Computed values

Ba6MoWO12 (space group R-3) (+2% (10-10) biaxial strain) was studied in LDA, where its calculated smallest direct gap equals 2.567 eV.